Computed values

With HSE, we obtain for the vacancy–vacancy complex (VO–VO) in α-quartz silica (charge +1, spin 1/2, about C1 symmetry, nucleus: O with 2 Si at 1.61 to 1.64 Å, 3.35 Å from the atom with the most spin) (remark: this charge is never the stable one) a ¹⁷O principal hyperfine coupling constant (smallest in magnitude) of -19.1 MHz, a ¹⁷O principal hyperfine coupling constant (middle by magnitude) of -19.5 MHz, a principal component of A(¹⁷O) with the largest absolute value of -32.7 MHz and a core contribution to the ¹⁷O Fermi contact term of 3.12 MHz.